HISS predicts that V_N near the interfaces of Si₃N₄ on polar-terminated Al₀.₂₅Ga₀.₇₅N (4.0 Å into amorphous Si₃N₄ from interface 2 (N face, (000-1), of Al₀.₂₅Ga₀.₇₅N), site bonded to 3 Si) (remark: one site in one model; the defect moves or rebonds away from this site; the same calculation in HSE06 missed its lab check) has an effective correlation energy U (negative for negative-U behavior), charge state 0 of -1.10 eV.
r²SCAN gives interstitial H near the interface of nitrided SiO2 on 4H-SiC(11-20) (depth of 3.8 Å in amorphous SiO₂ from interface 2, 1 N neighbor(s) in charge state +1, 1 Si neighbor(s) in charge state -1) (remark: one site in one model; its depth differs with its charge; the same calculation in HSE06 missed its lab check) an effective correlation energy U (negative for negative-U behavior), charge state 0 of -2.70 eV.
r²SCAN gives vacant O site near the boundary between non-crystalline Al₂O₃ and non-crystalline InGaZnO₄ (2.4 Å from interface 1 in a-InGaZnO₄, coordinated by 2 Ga and 1 Zn) (remark: one site in one model; a nearby site is lower; a lower state of another sort isn't counted; not converged with the cell's size; a lower structure may be missing; the same calculation in HSE06 missed its lab check) an effective correlation energy U (negative for negative-U behavior), charge state +1 of -0.57 eV.
r²SCAN gives the molecular O₂ interstitial defect in amorphous InGaO (In/Ga = 3/1) (void-adjacent site whose q = 0 configuration is triplet O₂ with neither O metal-bound) (remark: a learned potential made the glass; not checked against measurements, and a related check on crystals missed; one site in one model) a correlation energy U including structural relaxation of 0.45 eV.
HISS predicts that holes self-trapped as a peroxide in the +2 charge state in amorphous indium gallium oxide (In:Ga atomic ratio 1:5) (in the few-Å vicinity of a VBM O atom, initially threefold coordinated (Ga 1.81 Å, Ga 1.98 Å, In 2.07 Å)) (remark: a learned potential made the glass; not checked against measurements, and a related check on crystals missed; a single hole may be bound too weakly; one site in one model) has a correlation energy U including structural relaxation of -0.43 eV.
DD-PBE0 gives interstitial O in amorphous In-Ga oxide (In:Ga = 1:1) (at a site where it rests at charge 0 as a peroxide ion, with O bonded to Ga at 1.92 Å, In at 2.27 Å, and O bonded to Ga at 1.91 Å, Ga at 2.05 Å) (remark: a learned potential made the glass; not checked against measurements, and a related check on crystals missed; a single hole may be bound too weakly; one site in one model) a correlation energy U including structural relaxation of -0.91 eV.
DD-PBE0 predicts that interstitial O in amorphous In-Zn oxide (In:Zn = 1:1) (at a site where it rests at charge 0 as a peroxide ion, with O bonded to Zn at 2.04 Å, In at 2.21 Å, Zn at 2.27 Å, and O bonded to Zn at 2.07 Å, In at 2.17 Å, Zn at 2.28 Å) (remark: a learned potential made the glass; not checked against measurements, and a related check on crystals missed; a single hole may be bound too weakly; one site in one model) has a correlation energy U including structural relaxation of -0.38 eV.
HSE predicts that an interstitially incorporated O₂ molecule in underdense amorphous InGaZnO₄ (density 5.24 g cm⁻³) (cavity-adjacent position occupied in the 0 charge state by spin-triplet O₂, with a 2.40 Å Zn–O bond and the second O uncoordinated by metal) (remark: a learned potential made the glass; not checked against measurements, and a related check on crystals missed; one site in one model) has a correlation energy U including structural relaxation of 0.36 eV.
r²SCAN predicts that N on O's site in amorphous In-Ga-Zn oxide (In:Ga:Zn = 1:4:1) (at an O site originally bonded to Ga at 1.85 Å, Ga at 1.91 Å, Ga at 2.01 Å) (remark: a learned potential made the glass; not checked against measurements, and a related check on crystals missed; a single hole may be bound too weakly; one site in one model) has a correlation energy U including structural relaxation of -0.18 eV.
r²SCAN gives vacant O site near the boundary between non-crystalline SiO₂ and non-crystalline InGaZnO₄ (interface 2, depth 1.2 Å into a-InGaZnO₄, 3 indium neighbors) (remark: one site in one model; includes a wider rearrangement of the stack; not converged with the cell's size; a lower structure may be missing; the same calculation in HSE06 missed its lab check) an effective correlation energy U (negative for negative-U behavior), charge state +1 of -0.72 eV.
HISS gives substitutional N at the O site in a-InGaZnO with In:Ga:Zn = 1:2:1 (O site originally coordinated by three Zn at 1.93, 1.94 and 2.01 Å and one Ga at 2.02 Å) (remark: a learned potential made the glass; not checked against measurements, and a related check on crystals missed; a single hole may be bound too weakly; one site in one model) a correlation energy U including structural relaxation of 0.42 eV.
r²SCAN gives oxygen interstitial (O_i) in a-In-Ga-Zn-O with In:Ga:Zn = 5:1:3 (at a site where it rests at charge 0 as a peroxide ion, with O bonded to Zn at 2.02 Å, Zn at 2.10 Å, In at 2.23 Å, and O bonded to Zn at 2.00 Å, In at 2.31 Å) (remark: a learned potential made the glass; not checked against measurements, and a related check on crystals missed; a single hole may be bound too weakly; one site in one model) a correlation energy U including structural relaxation of 0.03 eV.
HSE06+D3(BJ) gives a dangling bond on an O atom bonded to two Hf, near the interface between amorphous HfO₂ and 1L MoS₂ (1.2 angstroms inside the HfO₂ (amorphous) from interface 1) (remark: one site in one model; this method missed its lab check) an effective correlation energy U (negative for negative-U behavior), charge state 0 of -0.46 eV.
HISS gives a peroxide center from intrinsic hole trapping (q = +2) in amorphous indium-gallium-zinc oxide with a metal atom ratio of 10:1:1 (in a few-Å radius around an O site at the VB edge, original nearest neighbors Zn 1.99 Å, In 2.00 Å, In 2.05 Å) (remark: a learned potential made the glass; not checked against measurements, and a related check on crystals missed; a single hole may be bound too weakly; one site in one model; includes a lasting rearrangement of the glass; a lower form of another sort isn't counted) a correlation energy U including structural relaxation of -0.84 eV.
r²SCAN predicts that the molecular O₂ interstitial defect in amorphous GaZnO (Ga/Zn = 1/5) (cavity-adjacent position occupied in the 0 charge state by spin-triplet O₂, with a 2.38 Å Zn–O bond and the second O uncoordinated by metal) (remark: a learned potential made the glass; not checked against measurements, and a related check on crystals missed; one site in one model; includes a lasting rearrangement of the glass) has a correlation energy U including structural relaxation of 0.42 eV.
r²SCAN predicts that substitutional N at the O site in a-InGaZnO with In:Ga:Zn = 2:1:1 (original O-site coordination: Ga, Zn and In at 1.79, 1.93 and 2.08 Å, respectively) (remark: a learned potential made the glass; not checked against measurements, and a related check on crystals missed; a single hole may be bound too weakly; one site in one model) has a correlation energy U including structural relaxation of 0.65 eV.
HISS gives an interstitial O2 molecule in amorphous In-Ga-Zn oxide (In:Ga:Zn = 5:1:6) (mean over sites beside voids) (remark: a learned potential made the glass; not checked against measurements, and a related check on crystals missed) a correlation energy U including structural relaxation of 0.50 eV.
r²SCAN gives interstitial O in amorphous Ga-Zn oxide (Ga:Zn = 2:1) (at a site where it rests at charge 0 as a peroxide ion, with O bonded to Ga at 2.06 Å, Ga at 2.22 Å, and O bonded to Ga at 1.95 Å, Ga at 2.08 Å) (remark: a learned potential made the glass; not checked against measurements, and a related check on crystals missed; a single hole may be bound too weakly; one site in one model) a correlation energy U including structural relaxation of 0.12 eV.
DD-PBE0 predicts that N on O's site in amorphous In-Ga-Zn oxide (In:Ga:Zn = 1:1:2) (mean over sites) (remark: a learned potential made the glass; not checked against measurements, and a related check on crystals missed; a single hole may be bound too weakly) has a correlation energy U including structural relaxation of 0.08 eV.
HISS gives substitutional N at the O site in amorphous Ga₂O₃ (O site, originally CN = 4 with r(O–Ga) = 1.86, 1.94, 2.05, 2.08 Å) (remark: a learned potential made the glass; not checked against measurements, and a related check on crystals missed; a single hole may be bound too weakly; one site in one model) a correlation energy U including structural relaxation of -0.36 eV.
TASK predicts that vacant O site near the boundary between non-crystalline Al₂O₃ and non-crystalline SiO₂ (interface 1, depth 5.2 Å into a-Al₂O₃, 4 aluminum neighbors) (remark: one site in one model; includes a wider rearrangement of the stack; not converged with the cell's size; the same calculation in HSE06 missed its lab check) has an effective correlation energy U (negative for negative-U behavior), charge state 0 of 1.26 eV.
HSE predicts that an O vacancy near the interface of SiO2 on Si(111) (5.6 Å into the amorphous SiO2 from interface 2, at a site bonded to 2 Si) (remark: one site in one model; this method missed its lab check) has an effective correlation energy U (negative for negative-U behavior), charge state +1 of -2.21 eV.
r²SCAN predicts that interstitial H in the Si₃N₄/Si(001) interface region (1.6 Å deep in the Si from interface 2, bonds to 2 Si at charge +1 vs. 1 Si at charge -1) (remark: one site in one model; the same calculation in HSE06 missed its lab check) has an effective correlation energy U (negative for negative-U behavior), charge state 0 of -0.18 eV.
HISS predicts that extra H atom at an interstitial site near the amorphous Al₂O₃/amorphous In₃GaZn₂O₈ interface (depth of 0.2 Å in amorphous Al₂O₃ from interface 2, 1 O neighbor(s) in charge state +1, 1 Ga neighbor(s) in charge state -1) (remark: one site in one model; the H stays a proton, with its electrons on the stack's own atoms; its depth differs with its charge; the same calculation in HSE06 missed its lab check) has an effective correlation energy U (negative for negative-U behavior), charge state 0 of -2.58 eV.